First-principles data

With rVV10, we obtain for Hf2Zr2VS10 (P3m1) a maximum atom-resolved spin moment of 1.177 Bohr magnetons.